Mn5OsIrGa in Pmm2 by DFT (r2SCAN) => density 10.88 g/cm³, energy above competing phases 2 meV/atom, cohesive energy 4.55 eV/atom, states at Fermi level 0.40 per eV per atom